Calculated properties

With PBE, we obtain for 1T-PtSe2 [P-3m1] (+3% biaxial strain in the (0001) plane) an average DOS within approximately ±0.2 eV of the Fermi level of 0.255 states/eV per atom. With r²SCAN, we obtain for a sheet of GaTe (+6% uniaxial strain in its plane, at right angles to a shortest lattice vector) a valence band maximum below the vacuum level of 5.45 eV. Calculations on ordered Ba$_{0.5}$Ca$_{0.5}$TiO$_{3}$ [P4mm, No. 99] (biaxial ε$_{∥}$ = -3%, (001) plane) with MS2 yield a hole effective mass (harmonic mean over directions) of 1.481 m_e. Calculations on MnFeNi6 [P4/mmm] with MEAM (force field) yield an average volume per atom of 11.3 Å^3/atom. With PET-OMat-S (machine-learned potential), we obtain for IrAl [Pm-3m, No. 221] (constrained to the NiAl lattice) a bulk modulus of 410 GPa. With PBE, we obtain for Nb$_{2}$CuCo [P4/mmm, No. 123] a ρ$_{calc}$ of 8.735 g cm⁻³, an average distance from each atom to its closest neighbor of 2.688 angstrom, an a of 2.765 angstrom, a unit-cell parameter c of 7.666 angstrom and a mean bond length between the Cu site and its 14 nearest neighbours of 2.946 angstrom. With SevenNet-l3i5+D3(BJ) (machine-learned potential), we obtain for Al4TeSe2S [P3m1] a C44 of 4.55 GPa. With mBJ, we obtain for SnGe2SeTe2 [Imm2] (+3.6% biaxial strain in the (001) plane) a theoretical band-gap energy of 0.32 eV.